DFT results

Formula; Space group; Case; Functional; Length of the most stretched Ti–N bond at 0% tensile strain [Å]; Length of the most stretched Ti–N bond at 1% tensile strain [Å]; Length of the most stretched Ti–N bond at 2.5% tensile strain [Å]; Length of the most stretched Ti–N bond at 5% tensile strain [Å]; Length of the most stretched Ti–N bond at 7.5% tensile strain [Å]; Length of the most stretched Ti–N bond at 10% tensile strain [Å]
TiN (titanium(III) nitride); Fm-3m; ordered substitutional alloy with B occupying 1/8 of the N sites, neutral Ti8N7B cell of symmetry Fm-3m, in tension along [100], other stresses relaxed; r²SCAN; 2.127; 2.155; 2.199; 2.278; 2.360; 2.457